[PBEsol] Ag4TeO5 in P-1, no. 2 (remark: doubtful: the result may have an error that comes from the set-up or the analysis): mean distance from the Ag site to its first shell of neighbours = 2.550 Å